Computed values

Within r²SCAN, ZrSn$_{3}$O$_{8}$ in Pmn2$_{1}$, no. 31 is found to have a mean atomic volume of 12.3 Å³ per atom.
Within r2SCANh, Mg$_{15}$BeSnSi$_{15}$As$_{32}$ in P1, no. 1 is found to have a mean atomic volume of 23.2 Å³ per atom.
Within r2SCAN+rVV10, ordered Ga$_{0.75}$Al$_{0.25}$N in Cmc2$_{1}$, no. 36 is found to have a mean atomic volume of 11.1 Å³ per atom.
Within r2SCAN+rVV10, RaCdSiTe$_{4}$ in Ama2, no. 40 is found to have a mean atomic volume of 37.2 Å³ per atom.